model 3 of an O vacancy near the interface of SiO2 on polar 4H-SiC faces, d = 1.1 Å into a-SiO2 from interface 1, 4H-SiC(0001) Si face / a-SiO2, 2 Si nearest neighbors / TASK (remark: one site in one model; the same calculation in HSE06 missed its lab check) / spacing of the (q/q−1) and (q+1/q) charge transition levels, U_eff = ε(q/q−1) − ε(q+1/q), at q = +1: -0.15 eV / spacing of the (q/q−1) and (q+1/q) charge transition levels, U_eff = ε(q/q−1) − ε(q+1/q), at q = 0: 3.29 eV
Si(111):H with one H on every top-layer Si atom, after uptake of 1.7 HCl per nm², 1.15 nm² supercell / RPBE//r2SCAN+rVV10 (remark: a rebuilt layer, which a real surface needn't reach; r2SCAN+rVV10 missed its lab check on level shifts) / vacuum level offset between the modified and unmodified surfaces (modified minus unmodified), referenced to the bulk-like region of the slab: 0.27 eV
Ni(CH2CHCH2)2* → Ni(CH2CHCH2)(CH2CHCH)* + H* on the Ni-terminated δ-Ni2Si(100) surface (b < a < c setting) with 4.8 I/nm² preadsorbed, supercell area of 1.05 nm² / harmonic transition-state theory on optB88-vdW//rev-vdW-DF2 (remark: the same calculation in rev-vdW-DF2 missed its lab check on clean surfaces' barriers; may be too fast, as any rise to the separated fragments isn't counted) / log10 of the reactive sticking coefficient at 300 °C, neglecting site blocking by the layer: -4.6
the reaction Ni(CH3C(CH2)CH3)Cl* → NiCl* + CH3C(CH2)CH3* on Al-terminated Ni2Al3(10-11) / optB88-vdW//rev-vdW-DF2 (remark: this method puts whole depositions too far uphill) / reaction energy for separately adsorbed reactants and products: -0.47 eV
A-La2O3, platinum hopping between interstitial positions, path: the lowest for long-range travel within one plane, charge 0 / HSE06 (remark: a rival form or path lies close; not checked against measurements) / migration volume ΔVm = ∂Em/∂P: -3.1 Å³ / rate of change of the diffusion barrier with equibiaxial tensile strain in the (001) plane: 36 meV/% / lowest (signed) strain coefficient of the migration energy among orientations, under uniaxial tension along [100]: -33 meV/% / highest change in migration barrier per unit tensile strain over all orientations, uniaxial stress along [100]: 45 meV/%
Hf in place of one N atom 4.3 Å below the TiN(100) surface, Hf relaxes off the site / rev-vdW-DF2 (remark: this method missed its lab check on pure metals) / E_sub(Hf_N), references solid Hf and gaseous NH3 − 3/2 H2: 11.29 eV
diffusion of the Mo self-interstitial along the coincidence interface of tetragonal MoSi2(110) with N-terminated wurtzite AlN(000-1), matched at 4:9 surface cells, rotated by 0.1°, AlN strained by -2.8% and -3.1% / RPBE (remark: the same calculation in r2SCAN missed its lab check; an idealized interface; the defect's lowest form includes an antisite, and might come apart) / barrier height for diffusive migration along [-111]: 2.09 eV / migration barrier in the plane, perpendicular to [-111]: 2.09 eV / minimum migration barrier over directions, relative to the bulk value: 0.83 eV / migration barrier in the easiest direction minus the bulk's, plus the segregation energy: -5.67 eV
cubic Y2O3 (Ia-3, cubic), defect pair of nitrogen on the oxygen site and fluorine on the oxygen site (N(O)–F(O)), q = 0 / r2SCAN / average Bader charge of 2 Y atoms 1.8 Å from the defect center: 2.15 e / Bader charge of one O atom 2.8 Å from the defect center: -1.47 e / Bader charge of one O atom 2.9 Å from the defect center: -1.47 e / Bader charge of one O atom 3.0 Å from the defect center: -1.47 e / Bader charge of one O atom 3.1 Å from the defect center: -1.46 e / Bader charge of one Y atom 3.2 Å from the defect center: 2.21 e